DFT results

At the HSE06 level, C_N-H_i in wurtzite AlN (No. 186) (charge -1, spin 1/2, about Cs symmetry, nucleus: Al with 4 N at 1.90 to 1.93 Å and 1 H at 2.10 Å, 2.1 Å from the atom with the most spin, mean of 2 alike) (remark: this charge is never the stable one) shows an e²qQ/h of ²⁷Al of 2.62 MHz, a η_Q of 0.83, a net spin within the atom's Voronoi cell of 0.017 electrons, a local s-channel spin population (PAW-sphere projection) of -0.001 electrons, a p-orbital spin population in the atom's PAW sphere of 0.004 electrons and a d-projected spin magnetization within the atom's PAW sphere of 0.008 electrons.